DFT results

- Ba7Cl2F12 in P-6: r²SCAN mean phonon frequency (Ba) 106 cm-1, mean phonon frequency (Cl) 136 cm-1, mean phonon frequency (F) 217 cm-1